Simulation summary

trigonal In3PAs2 (P3m1) by MACE-MPA-0 (machine-learned potential) (remark: without LO-TO splitting) => top zone-centre optical mode 300 cm-1
cubic SrZrO3 (Pm-3m), at 5 GPa by DFT-PBE (remark: without LO-TO splitting) => top zone-centre optical mode 578 cm-1